| Formula | Space group | Case | Functional | Remark | Result |
|---|---|---|---|---|---|
| wurtzite CdSe | P63mc | Cu substituting for Cd, 1 in 18 | r2SCAN | - | substitutional energy 1.83 eV |
| NbW | Fd-3m | (111) surface, 14.8 Å film | PET-OMat-S (machine-learned potential) | - | γ_surf 2.68 J/m^2 |
| LaRuSi₂ | No. 11 | (010) surface plane, 8.2 Å thick film | HSE06 | doubtful: it includes the strain energy of another functional's geometry | γ_surf 1.54 J/m^2 |
| KLiO | No. 64 | (001) surface plane, 9.6 Å thick film | HSE06 | - | γ_surf 0.82 J/m^2 |
| K4Au2PSb | Amm2 | - | r2SCAN0 | - | calculated band gap E_g 2.30 eV |
| Fe₂SnBiO₆ | No. 146 | Co substituting for Fe (Co_Fe) (3-fold site), 1 out of 8 | PBEsol | not the ground state | substitutional energy 0.64 eV |
| Sb₂SSe₂ | No. 12 | - | r2SCAN+D3(BJ) | - | cell length a 6.894 Å; cell parameter along the b axis 3.977 Å; cell parameter along the c axis 9.795 Å; density 5.515 g/cm^3; mean NN distance 2.800 Å; average nearest-neighbor distance around Sb (CN = 6) 2.835 Å |
| Ba₂Se₃ | No. 2 | (001) surface plane, 13.0 Å thick film | r2SCAN | - | ionization potential (IP) 4.37 eV |